Computed values

[PBEsol ΔSCF on r2SCAN+rVV10 geometries] GaN(0001) with 75% OH and 25% H2O on the top-layer Ga sites, Cl atom (bonded to Ga of the surface; accepting an H bond from O) of reacted SiMe3Cl (split into C3H10OSi (with OH from the slab, with no bond to the surface) and Cl (on Ga)), surface coverage 0.95 nm⁻² (remark: not checked against measurements; the slab has an unscreened polarization field; the surface is metastable, as it has a lower form; other products may be lower): Cl 2p3/2 binding energy minus that of Cl bonded to Si in gaseous SiMe3Cl = -1.82 eV
[LAK on r2SCAN geometries] amorphous indium gallium zinc oxide with an atomic ratio of In:Ga:Zn = 3:2:1, In atom (bonded to 6 O at 2.07 to 2.46 Å), quenched structure 3, no defects (remark: such values missed their lab check, which had only other elements; a learned potential made the glass): ¹¹⁵In C_Q = 290 MHz
[ωB97M-V//r2SCAN+rVV10] HBr on fluorinated bixbyite In2O3(111) (10.1 F/nm²), coverage 0.56 per nm², reacted: split into Br (on In) and H (on F), 1 Br-H bond opened (remark: not checked against measurements; one of several forms of this termination; other products may be lower): adsorption energy of the reacted state relative to the gas-phase molecule (negative if exothermic) = -1.64 eV
[DD-PBE0 on HSE06 geometries] α-Al2O3 (R-3c), defect pair of Ca substituting for Al and Si substituting for Al, charge +2, spin 1, about C1 symmetry, nucleus: O with 4 Al at 1.87 to 2.20 Å and 1 O at 2.15 Å, with the most spin: Fermi contact hyperfine coupling a_iso of ¹⁷O = -30.9 MHz, anisotropic ¹⁷O hyperfine coupling constant b (A∥ = a + 2b) = -46.1 MHz, nuclear quadrupole coupling constant of ¹⁷O = -9.86 MHz, ∫(ρ↑ − ρ↓) dV over the atom's Voronoi cell = 0.563 electrons
[ωB97M-V//ωB97X-D3(BJ)] gas-phase reaction Hf(N(CH3)2)3Cp + cyclo[CH2SiH2CH2SiH2] → Hf(CH2SiH2CH2SiH2(cyclo[CHCHCHCHCH]))(N(CH3)2)3, second reactant: a molecular model of a carbosilane ring of two Si; surface modeled: a low-k organosilicate (remark: another of the model's groups binds in the highest saddle, which may lie too low): Eckart κ(T) for the highest transition state at T = 100 °C = 1, Eckart κ(T) for the highest transition state at T = 200 °C = 1, Eckart κ(T) for the highest transition state at T = 300 °C = 1, Eckart κ(T) for the highest transition state at T = 400 °C = 1
[r2SCAN with a full core hole] amorphous Ga-Zn oxide (Ga:Zn = 1:1), O atom (neighbours Ga at 1.87 Å (which has 4 O), Ga at 1.88 Å (4 O), Zn at 1.99 Å (4 O)), defect-free, quenched sample 6, 1 eV broadening, energy scale calibrated to ZnO's measured peak (remark: such values missed their lab check; a learned potential made the glass): oxygen K-edge XAS onset (0.25 Mb cross-section threshold) = 532.48 eV, center of mass of the O K-edge XAS spectrum between 528 and 548 eV = 538.67 eV, O K-edge XAS peak position (1st of 2 peaks) = 534.6 eV, hν at the 2nd of 2 O K-edge absorption maxima = 537.2 eV
[DD-PBE0 on HSE06 geometries] MgO (Fm-3m), Hg on Mg's site, charge -1, spin 1/2, about Oh symmetry, nucleus: Mg with 6 O at 2.08 to 2.10 Å, 5.95 Å from the atom with the most spin, mean of 12 alike: ²⁵Mg quadrupolar coupling constant CQ = -0.81 MHz, ∫(ρ↑ − ρ↓) dV over the atom's Voronoi cell = 0.001 electrons
[r2SCAN] BP (F-43m), tensile loading in the [100] direction, uniaxial stress state: lateral strain ε_lat normal to the plane containing the load axis and [010] at 15% longitudinal tensile strain = -1.3 %, lateral strain ε_lat normal to the plane containing the load axis and [010] at 17.5% longitudinal tensile strain = -1.2 %, lateral strain ε_lat normal to the plane containing the load axis and [010] at 20% longitudinal tensile strain = -1.2 %, lateral strain ε_lat normal to the plane containing the load axis and [010] at 22.5% longitudinal tensile strain = -1.0 %, lateral strain ε_lat normal to the plane containing the load axis and [010] at 25% longitudinal tensile strain = -0.8 %, lateral strain ε_lat normal to the plane containing the load axis and [010] at 27.5% longitudinal tensile strain = -0.6 %
[RPBE//r2SCAN+rVV10] (001) surface of SnF4, ligand transfer F* + Hhfac → hfac* + HF, which hands hfac to a top Sn atom (originally bonded to 6 F), lateral cell area of 1.65 nm² (remark: not checked against measurements): reactant adsorption energy before reaction (negative means binding) = 0.27 eV, reaction energy from the separated reactants to the separated products = 1.02 eV, reaction energy with products still adsorbed, relative to the separated reactants = 1.18 eV, energy change on desorption of the gaseous product = -0.16 eV
[DD-PBE0 on HSE06 geometries] 4H-SiC, defect pair of As substituting for Si and vanadium substituting for Si, 4H polytype, charge 0, spin 1, on the hexagonal site of Si and the quasi-cubic site of Si, about Cs symmetry, nucleus: C with 2 Si at 1.86 Å, 1 As at 1.89 Å and 1 V at 2.07 Å, 2.07 Å from the atom with the most spin: carbon-13 contact hyperfine coupling = -14.3 MHz, dipolar ¹³C hyperfine coupling constant T (A∥ = a_iso + 2T) = 0.82 MHz, ∫(ρ↑ − ρ↓) dV over the atom's Voronoi cell = 0.011 electrons
[r2SCAN+rVV10] InGaZnO4 (amorphous), reaction In-O + HF → In-F + H-O of one molecule with one In-O bond, one representative bond (d = 2.26 Å), attacked In with 6 O neighbours, leaving O with 2 Zn and 2 In neighbours at 90°, 99°, 132° to the bond, no molecule present (remark: a learned potential made the glass): net Bader charge of the indium atom under attack = 1.92 e, AIM charge on the departing oxygen atom = -1.27 e
[HSE06] β-Si3N4, defect pair of a N-site vacancy and H in an interstitial position, N site type: 3 × Si at mean 1.73 Å, spin polarization 0 μB at q = +2 and 1 μB at q = +1 (remark: one charge is never the lowest (negative U); such values missed their lab check): lattice relaxation energy in charge state +2, starting from the relaxed structure of charge state +1 = 1.56 eV, Huang–Rhys factor on the q = +2 potential energy surface, starting from the q = +1 structure = 45, effective harmonic phonon energy of the q = +2 potential energy curve in the +2/+1 configuration coordinate diagram = 31 meV, lattice relaxation energy in charge state +1, starting from the relaxed structure of charge state +2 = 1.18 eV, Huang–Rhys factor on the q = +1 potential energy surface, starting from the q = +2 structure = 28, effective harmonic phonon energy of the q = +1 potential energy curve in the +2/+1 configuration coordinate diagram = 36 meV
[r2SCAN] ZrSi2 (zirconium silicide) (Cmcm), bound Ar–vacancy pair, with the vacancy on the Zr site,, Ar adjacent to 10 Si: lowest of the three local vibrational mode energies of Ar (host atoms fixed) = 30 meV, ħω_2 of Ar in the frozen host (ω1 ≤ ω2 ≤ ω3) = 32 meV, ħω_max of the three Ar modes (fixed host) = 33 meV
[r2SCAN on r2SCAN+rVV10 geometries] freestanding (001)-oriented HfO2 thin film 6 cation layers thick, cut from the ferroelectric orthorhombic Pca2_1 phase, c-axis polarization, 1×2 surface periodicity, positive face gaining and negative face losing 1 O²⁻ per 52 Å² (remark: not checked against measurements; it may have no barrier to the lower form; only metastable): surface energy per unit area (mean of both faces) = 2.1 J m⁻², relative energy ΔE referenced to monoclinic P21/c bulk = 621.6 meV per cation, ΔE_vac (P+ surface minus P− surface) = -0.52 eV
[rev-vdW-DF2] the reaction AlH3(N(CH3)3)* → AlH3* + N(CH3)3* on Al-terminated RuAl(100) precovered with 22.3 Ru per nm², 1.07 nm² cell (remark: the layer has a lower arrangement that the search missed; the program warned about an electronic state; the layer is metastable): Al-N separation at the saddle point for the dissociating bond = 2.66 Å, magnitude of the TS imaginary frequency with the slab atoms held fixed = 108 cm⁻¹, net atomic Bader charges summed over the adsorbate in the transition state = 0.48 e, zero-point energy correction to the forward activation energy = -0.08 eV
[r2SCAN+rVV10] clean (100) surface of cubic TaN after uptake of 20.8 H atoms/nm², lateral cell area of 0.77 nm² (remark: a rebuilt layer, which a real surface needn't reach; r2SCAN+rVV10's magnetism here may be an artefact; the slab may be too thin; the starting surface has a lower form): back bonds broken per computational cell = 8
[r2SCAN+rVV10] a single Cr adatom on bare AlN(10-10): dTS(ad–N), shortest, lowest-barrier hop = 1.90 Å, height h at the TS of the most favorable hop, above the top atom of the clean surface = 1.77 Å, q_Bader at the saddle point of the easiest hop = 0.41 e, absolute value of the Hirshfeld-projected spin moment on the adatom, easiest-hop TS = 4.14 Bohr magnetons
[ωB97M-V//ωB97X-D3(BJ)] gas-phase dissociative ionization e⁻ + TePhCl → TeCl + Ph⁺ + 2 e⁻ (remark: not checked against measurements): 0 K thermochemical limit for the reaction = 10.76 eV
[r2SCAN] amorphous ternary oxide containing indium and zinc in a mole ratio of 1 to 2, Zn atom (bonded to 4 O; 3.36 Å from the defect) at interstitial H (charge -1; as H on metal; nearest metals In at 1.9 Å, Zn at 2.0 Å, In at 2.2 Å, In at 3.2 Å and In at 3.2 Å) (remark: not checked against measurements; a learned potential made the glass; usually not the lowest form at this charge; without the cell's charged background, about 0.2 eV higher per unit of positive charge; with the core hole its sign may differ): Zn 1s binding energy shift in the initial-state approximation, relative to the Zn mean in the pristine film = -0.17 eV, initial-state Zn 1s core-level binding energy shift relative to the same atom in the defect-free structure = -0.03 eV
[r2SCAN] zinc blende AlAs, defect pair of Be substituting for Al and Si substituting for Al, charge 0, Cs symmetry, local vibrational mode: the 2nd highest of 3: wave number within the harmonic approximation = 460 cm⁻¹, harmonic frequency calculated in the 64-atom host supercell with one k-point = 465 cm⁻¹
[r2SCAN] amorphous indium gallium zinc oxide with an atomic ratio of In:Ga:Zn = 5:1:6, O atom (bonded to 1 Ga and 3 Zn; 3.88 Å from the defect) at interstitial H (charge -1; as H on metal; nearest metals Zn at 1.6 Å, Zn at 1.9 Å, In at 2.0 Å, Zn at 2.2 Å and In at 3.4 Å) (remark: not checked against measurements; a learned potential made the glass; usually not the lowest form at this charge; without the cell's charged background, about 0.2 eV higher per unit of positive charge; with the core hole its sign may differ): O 1s binding energy shift in the initial-state approximation, relative to the O mean in the pristine film = 0.56 eV, initial-state O 1s core-level binding energy shift relative to the same atom in the defect-free structure = 0.02 eV
[HSE06 ΔSCF on r2SCAN+rVV10 geometries] (OH + H)/Si(100)-(2×1) (one pair per dimer, all OH on one side of the row), Si atom (in C4H12NSi; bonded to 2 H and N, and to O of the surface) of the adsorbed product of the step O-H* + SiH2(NEt2)2 → O-SiH2(NEt2)* + HNEt2, surface coverage 0.85 nm⁻² (remark: not checked against measurements; the surface is metastable, as it has a lower form; the product may have lower forms): Si 2p3/2 chemical shift relative to Si bonded to 2 H and 2 N in gaseous bis(diethylamino)silane = -0.01 eV
[rev-vdW-DF2] amorphous SiO2 with 4.1 OH per nm², band of the bend of OH bonded to Si (mixed with the antisymmetric Si-O stretch of OH bonded to Si; the 3rd highest in wavenumber of 3 such; one mode per cell) at the reacting site after the step (O)2Hf(NEtMe)2* + H2O → (O)2Hf(NEtMe)(OH)* + HNEtMe (earlier: Hf(NEtMe)4 binds at O-H and loses NEtMe as HNEtMe, then the grafted group loses NEtMe as HNEtMe to another O-H), 1.5 nm² cell (remark: such values missed their lab check in r2SCAN+rVV10; one small patch, and a learned potential made the glass; the product may have lower forms): wave number (harmonic) = 831 cm⁻¹
[PBE0-D3(BJ)/SMD//B3LYP-D4 with 12 explicit outer waters] the aqueous equilibrium [Ni(C2H8N2)2(H2O)2]²⁺ + C2H8N2 ⇌ [Ni(C2H8N2)3]²⁺ + 2 H2O, ligand, in any protonation state: ethylenediamine (remark: the same calculation in ωB97M-V/SMD missed its lab check; the method's mean absolute error on like measurements is 3.3 log units; a structure keeps a stray imaginary mode): log10 of the stability constant at 25 °C = 4.4